Calculated properties

| Formula | System | Theory | Remark | Q_Bader of Ir (ground state) [e] | QTAIM charge of Ir in the presence of the core hole, including the hole's charge [e] |
|---|---|---|---|---|---|
| Ir(111), with a quarter layer of O in fcc hollows (2×2) | surface Ir atom (bonded to 9 Ir, and to B of the adsorbate; 1.2 Å below the adsorbate-free surface's top heavy atom) beside reacted BH3 (split into B (on Ir and O), 2 × H (on Ir) and OH (with O from the slab, with no bond to the surface)), coverage 0.98 per nm² | r2SCAN on r2SCAN+rVV10 geometries | other products may be lower | -0.14 | -0.29 |